Calculated properties

harmonic transition-state theory on rev-vdW-DF2 predicts that CH₃NCH₂(a) → CH₃NCH(a) + H(a) on CoSi₂(110)-Co/Si (remark: this method missed its lab check on barriers) has a log10 of the rate constant of the forward reaction in s⁻¹ at 200 °C of 8.5, a log10 of the rate constant of the forward reaction in s⁻¹ at 300 °C of 9.3, a log10 of the rate constant of the forward reaction in s⁻¹ at 400 °C of 9.9, a lg(k_rev/s⁻¹) at 300 °C, site-normalised, unit coverages of 9.5 and a log10 of the reaction probability per gas-surface collision at 300 °C of 0.0. r²SCAN ΔSCF gives an O atom (neighbours Ga at 1.83 Å (which has 4 O), Zn at 2.00 Å (4 O), In at 2.11 Å (5 O); 2.72 Å from the defect) at an O vacancy (charge 0; the missing O was bonded to 2 In and 2 Zn; nearest metals Zn at 1.8 Å, In at 1.9 Å, Zn at 2.1 Å, In at 2.4 Å and Ga at 3.4 Å) in amorphous In-Ga-Zn oxide (In:Ga:Zn = 4:2:3) (remark: not checked against measurements; a learned potential made the glass) an O 1s core-level shift (CLS) from the mean O binding energy in the pristine film of -0.34 eV. RPBE//rev-vdW-DF2 predicts that O₂* → 2 O* on Rh(211) with 1.7 nm⁻² of preadsorbed MeCp (1.78 nm² surface supercell) (remark: the layer has a lower arrangement that the search missed; counts from the reactant's rearranged layer; the top may be too high, as its layer is in a higher form than the reactant's; any barrier to entering the layer is left out) has a TS energy vs. gas-phase reactant of -1.47 eV. harmonic transition-state theory on optB88-vdW//rev-vdW-DF2 predicts that the reaction RhCl(CO)2* + H* → Rh(CO)2* + HCl* on Si-terminated MnP-type RhSi(011) (axes b < a < c) precovered with 12.6 H per nm² (1.58 nm² cell) (remark: the same calculation in rev-vdW-DF2 missed its lab check on clean surfaces' barriers; the layer rearranges into a higher form than its reference, and a lower one may exist; it may split as it lands; may be too fast, as any rise to the separated fragments isn't counted) has a log10 of the forward rate coefficient in s⁻¹ per surface site at 200 °C, for unit coverages of the reactants of 0.3, a log10 of the forward rate coefficient in s⁻¹ per surface site at 300 °C, for unit coverages of the reactants of 2.6 and a log10 of the forward rate coefficient in s⁻¹ per surface site at 400 °C, for unit coverages of the reactants of 4.2. r²SCAN on HSE06 geometries predicts that the complex formed by C incorporated on the O sublattice and C incorporated on the O sublattice (CO–CO) in ordered Hf₀.₅Zr₀.₅O₂ (Pc) (polar orthorhombic phase, Hf and Zr in alternate (001) planes, charge -1, spin 1/2, on the O site with 2 Hf and 2 Zr at a mean 2.19 Å and the O site with 2 Hf and 2 Zr at a mean 2.19 Å, about C1 symmetry, nucleus: C with 1 C at 1.46 Å, 2 Zr at 2.16 to 2.17 Å and 2 Hf at 2.33 to 2.48 Å, part of the defect, 1.46 Å from the atom with the most spin) (remark: this charge is never the stable one; in a test radical the isotropic part was over 25% off the all-electron value) has a carbon-13 contact hyperfine coupling of 9.98 MHz and an axial component b of the carbon-13 hyperfine tensor (A∥ = a + 2b) of 16.7 MHz. HISS predicts that an O vacancy with added H near the interface of amorphous Al₂O₃ on β-Ga₂O₃(2̄01) (5.0 Å deep in a-Al₂O₃, measured from interface 1) (remark: one site in one model; a lower structure may be missing; the passivant doesn't stay bonded at the defect; not checked against measurements) has a passivation reaction energy (negative if exothermic) exchanging atoms with H2 molecules (Fermi level at mid-gap of β-Ga2O3) of -0.93 eV. DFT (LDA) predicts that polar orthorhombic (Pca21) HfO2 with Mg on 3.12% of the cation sites and Mo on 3.12% of the cation sites (stress-free, one quasi-random Hf30MgMoO64 cell, uniform polarization reversal through the tetragonal structure) (remark: not checked against measurements) has an energy barrier for polarization reversal of 61.7 meV per formula unit, an energy of the switched state relative to the initial state, with the dopant sites unchanged of -0.8 meV per formula unit and a spontaneous polarization Ps (half the switched charge along c) of 56.6 μC cm⁻². PBE0-D3(BJ)/SMD//B3LYP-D4 gives wet-etch acid hydrolysis of the Si-C bond of Si(OH)₃-CF₃ by H₃O⁺ in water (cluster model of a low-κ film as made or after plasma) (3 additional explicit H₂O, etchant at 1 mol L⁻¹, associative reaction path) (remark: this method missed its lab check; the change with temperature is unreliable; probably too high, as the hydronium must stay beside the bond) a per-bond log10 TST rate (rate in s⁻¹) for 1 M etchant at T = 80 °C of -11.7 and a per-bond log10 TST rate (rate in s⁻¹) for 1 M etchant at T = 160 °C of -9.3. DFT-r2SCAN predicts that a Zn atom (bonded to 5 O; 3.86 Å from the defect) at an O vacancy (charge 0; the missing O was bonded to 3 In and 1 Zn; nearest metals Zn at 1.6 Å, In at 2.1 Å, In at 2.3 Å, In at 2.8 Å and In at 2.9 Å) in amorphous phase of In-Ga-Zn-O with 5:1:6 cation stoichiometry (remark: such values missed their lab check; a learned potential made the glass) has an electric quadrupole interaction constant C_Q(⁶⁷Zn) of 30.3 MHz and an asymmetry parameter η of the electric field gradient tensor of 0.25. HSE06-D3(BJ)//r²SCAN+rVV10 gives the etch step Cl2(g) → Cl (on a further Br) + Cl (on a further Ge), with the surface's Ge-Br parted, which frees BrCl (the first reaction of Cl2 near the Ge-Ge back bond of (*Ge)3GeBr) on Ge(111), with one Br on each top Ge atom (1.25 nm² cell) (remark: r2SCAN+rVV10 missed its lab check on barriers; another bond may react more easily) an intrinsic activation energy (relative to the adsorbed reactant) of 2.58 eV, a ΔETS (relative to the separated reactants) of 2.39 eV, a backward reaction barrier of 2.86 eV and an effective activation energy Ea,eff (largest uphill climb from any state to a later one) of 2.58 eV. HSE06 (relaxed in HSE06) gives one added water molecule, intact or split into two hydroxyls, in amorphous Ga-Zn oxide (Ga:Zn = 1:1) (electron chemical potential at the conduction band bottom, against H2O vapour) (remark: a learned potential made the glass; not checked against measurements, and a related check on crystals missed; without dispersion) a standard deviation of the formation energy over sites neighboring voids, charge state 0, as two OH groups of 0.44 eV and a σ(E_f) over sites next to voids, molecular form, q = 0 of 0.21 eV. RPBE-D3//r²SCAN+rVV10 gives BCl₃ on a Si(100)-(2×1) slab whose dimer atoms each carry one Br (non-dissociative adsorption, θ = 0.85 nm⁻²) (remark: not checked against measurements) an E_slab+ads − E_slab − E_ads,free of -0.24 eV.